{"formula": "Bi2O2Te (101)/InS (010) stack", "xc": "r2SCAN+rVV10 with HSE06 band edges", "valence offset (film less substrate) [eV]": 1.80, "conduction offset (film less substrate) [eV]": 0.113}
{"formula": "MoN (10-11) deposited on MoB2 (10-14)", "xc": "r2SCAN+rVV10", "work of separation [J/m²]": 3.74, "shortest distance across [Å]": 2.09, "contact potential [eV]": -0.909}
{"formula": "Zr (0001) contact to ML PtSe2", "xc": "r2SCAN+rVV10", "remark": "the sheet didn't stay whole", "unrelaxed work of separation [J/m²]": 2.48, "spacing [Å]": 2.23, "work function of the contact [eV]": 4.34, "change of vacuum level on adding the sheet [eV]": 0.648}
{"formula": "Bi2Al4O9 (010) covered by MoB (001)", "xc": "r2SCAN+rVV10 with HSE06 band edges", "remark": "this method failed a lab check: a barrier's change between two metals on one substrate", "electron barrier [eV]": 0.798, "hole barrier [eV]": 3.06}
{"formula": "Ir2P (100) deposited on Rh2P (100), lattice match 3", "xc": "r2SCAN+rVV10", "work of separation [J/m²]": 5.62, "shortest distance across [Å]": 2.68, "contact potential [eV]": 0.634}
{"formula": "BaSrTi2O6 (110) [perovskite (100)]/cubic CdS (110) stack", "xc": "r2SCAN+rVV10 with HSE06 band edges", "valence offset (film less substrate) [eV]": -1.45, "conduction offset (film less substrate) [eV]": -0.257}
{"formula": "I4/mmm Na3PaF8(001) on C2/c BiVO4(010)", "xc": "r2SCAN+rVV10 with HSE06 band edges", "valence offset (film less substrate) [eV]": 0.928, "conduction offset (film less substrate) [eV]": 4.10}
{"formula": "BaMg2Sb2 (10-11) covered by ZrC (100)", "xc": "r2SCAN+rVV10 with HSE06 band edges", "remark": "this method failed a lab check: a barrier's change between two metals on one substrate", "electron barrier [eV]": 0.289, "hole barrier [eV]": 0.877}
{"formula": "Pt (100) contact to ML MoTe2", "xc": "r2SCAN+rVV10 with HSE06 band edges", "remark": "this method failed a lab check: a barrier's change between two contacts, against spectra", "electron barrier [eV]": 0.814, "hole barrier [eV]": 0.562}
{"formula": "ScTaO4 (010) covered by VTc (110), lattice match 3", "xc": "r2SCAN+rVV10 with HSE06 band edges", "remark": "this method failed a lab check: a barrier's change between two metals on one substrate", "electron barrier [eV]": 1.42, "hole barrier [eV]": 4.37}
{"formula": "Y2C (0001) deposited on InGaZnO4 (11-20)", "xc": "r2SCAN+rVV10", "remark": "this method failed a lab check: work of separation", "work of separation [J/m²]": 3.16}
{"formula": "MgPd (111) deposited on SrMoO4 (001)", "xc": "r2SCAN+rVV10", "shortest distance across [Å]": 1.97, "interface dipole [eV]": 0.0169}